Calculated properties

francium barium strontium fluoride (Fr2BaSrF6) (Fm-3m, #225); PBEsol (remark: doubtful: the cell and its end members may not have kept one structure); alloy formation enthalpy from the Pm-3m parent compounds FrSrF3 and FrBaF3 -1.014 meV atom⁻¹